- ordered Sn₀.₂₅Ge₀.₇₅S₂ [P1, No. 1]: hybrid DFT (HSE06) average volume per atom 26.7 A^3/atom
- KLi2F3 [Immm]: PET-MAD-S 1.6+D3(BJ) (machine-learned potential) formation energy per atom -3.16 eV per atom
- ordered Mg₀.₂Zn₀.₈S [I-4m2, No. 119]: DFT (r2SCAN) formation energy per atom -1.12 eV per atom
- CrAu8 [I4/mmm]: AM05 D(E) averaged from about 0.2 eV below to about 0.2 eV above EF 0.365 states/eV per atom, spin polarization P close to the Fermi level -4.78 %, largest single-site spin moment (m_max) 3.601 μB